Calculated properties

formula; symmetry; theory; interband ε_2 at 3 eV; interband ε_2 at 5 eV
ZnGaAl₂; P4/mmm, No. 123; r²SCAN; 7.0; 1.1